Crystal; Case; Method; Remark; Intrinsic-atomic-orbital (IAO) charge of Al (ground state) [e]
amorphous Al2O3 on amorphous SiO2; "Al atom (bonded to 1 H at 1.62 Å and 3 O at 1.73 to 1.82 Å; bonded to the added H; 4.6 Å into the amorphous Al2O3 from the interface) at interstitial H (charge -1; 5.4 Å into the amorphous Al2O3 from the interface) in a stack"; HSE06; "one small model of the interface; includes a wider rearrangement of the stack; atoms move off their sites"; 1.23